[r²SCAN+rVV10] bare (111)-oriented Ir, gain peak (mostly the Si-H stretch of SiH bonded to three Ir) in the infrared difference spectrum (after less before, reacting groups only, field normal to the surface, 20 cm-1 line width) of the step SiH2Cl* → SiH2* + Cl* (earlier: SiH2Cl2 dissociates at its bond to Cl), A_cell = 1.0 nm² (remark: not checked against measurements; one H had left the Si atom beforehand, which the equation doesn't show; the product may have lower forms): gain in integrated IR intensity per cell, taken as that of one line of matching height = 15 km/mol
[binary-encounter-Bethe (BEB) theory on G0W0 levels//ωB97X-D3(BJ)] gaseous WOCl4(NHMe2), name: tetrachloro(dimethylamine)oxotungsten (remark: not checked against measurements): peak value of the total electron ionisation cross-section Q_ion = 28.3 Å², energy of the electron-impact ionisation cross-section maximum = 73 eV
[G0W0@ωB97X-D3(BJ)//ωB97X-D3(BJ)] gaseous SiCl2(OH2), name: aquadichlorosilicon: IE of occupied level 1, numbered from the top with degenerate levels merged = 9.3 eV, IE of occupied level 2, numbered from the top with degenerate levels merged = 11.3 eV, IE of occupied level 3, numbered from the top with degenerate levels merged = 11.8 eV, IE of occupied level 4, numbered from the top with degenerate levels merged = 12.1 eV, IE of occupied level 5, numbered from the top with degenerate levels merged = 12.6 eV, IE of occupied level 6, numbered from the top with degenerate levels merged = 13.5 eV
[DD-PBE0 on HSE06 geometries] w-aluminium nitride, (N_i–B_Al) defect complex, charge 0, spin 1/2, about Cs symmetry, nucleus: Al with 5 N at 1.92 to 2.07 Å, 2.07 Å from the atom with the most spin (remark: the isotropic part lacks core polarization): isotropic ²⁷Al HFCC = -10.1 MHz, ²⁷Al dipolar hyperfine coupling b (A∥ = a_iso + 2b) = 0.54 MHz